* LiSrP in P63/mmc, (11-20) surface, 10.9 Å film: GGA-PBEsol surface energy 0.97 J/m²
* Ag<sub>2</sub>In<sub>2</sub>SeTe<sub>3</sub> in C2: GGA-PBEsol calculated gap between filled and empty levels 0.000 eV
* AgSnBi in R-3m: r²SCAN+SOC density of states within about 0.2 eV of the Fermi level 0.305 states/eV per atom
* Cu6Zn5Al in C2/m, Pd substituting for Cu (next to 1 Al and 7 Zn), 1 in 18: r²SCAN density of states within about 0.4 eV of the Fermi level 0.226 states/eV per atom
* TiMo<sub>3</sub>(010) in Cmmm, 4.5 Å slab: HSEsol calculated band gap 0.00 eV
* GaBNP in P3m1, neutral B-on-Ga antisite, 36-atom cell: HSE calculated widest gap near the Fermi level 1.219 eV, calculated gap between filled and empty levels 1.219 eV
* SrNiF<sub>6</sub>(11-20) in R-3m, 7.1 Å slab: r²SCAN+rVV10 calculated smallest direct gap 2.191 eV
* Ti<sub>8</sub>Nb<sub>2</sub>C<sub>7</sub>N in Cc, dopants far apart: r²SCAN shortest distance between the two N atoms 5.334 Å
* Ti<sub>2</sub>Pd<sub>2</sub>Sn(0001) in R-3m, 14.2 Å slab: GGA-PBEsol surface energy 1.77 J/m²
* ordered Fe<sub>3</sub>Ga<sub>0.5</sub>Al<sub>0.5</sub> in P4/mmm, lead dopant on an aluminum site, 1 out of 4: r²SCAN-L (remark: doubtful: it includes the strain energy of another functional's geometry) substitution energy 2.62 eV
* Mg<sub>2</sub>AuZn<sub>3</sub> in R-3m, cadmium dopant on a magnesium site, 1 out of 8: r²SCAN+SOC (remark: doubtful: it includes the strain energy of another functional's geometry) substitution energy 0.51 eV
* In5GaSe3S3 in P1, neutral In interstitial, 36-atom cell, from the pure elements: vdW-DF3-opt2 (remark: doubtful: it includes the strain energy of another functional's geometry) formation energy 1.38 eV
* Ir3Pt in I4/mmm, neutral Ir vacancy (site 2 of 2), 32-atom cell, Pt-rich: optB86b-vdW (remark: doubtful: it includes the strain energy of another functional's geometry) formation energy 1.29 eV
* In<sub>3</sub>Se<sub>4</sub> in C2/m: MACE-MPA-0 (machine-learned potential) volume 27.2 Å³ per atom
* Zr<sub>10</sub>NiSnSb<sub>4</sub> in C2: HSE density of states within about 0.4 eV of the Fermi level 0.604 states/eV per atom
* La<sub>3</sub>Ag<sub>2</sub>NiGa<sub>3</sub> in P-62m: r²SCAN density of states within about 0.4 eV of the Fermi level 0.667 states/eV per atom